LiCuV2O6 [R3] by r2SCAN+U => ρ 4.53 g/cm³, energy relative to competing phases 24 meV/atom
Ca4ZnO5 [C2/m] by r2SCAN meta-GGA => ρ 3.94 g/cm³, energy relative to competing phases 63 meV/atom, cohesive energy 5.23 eV per atom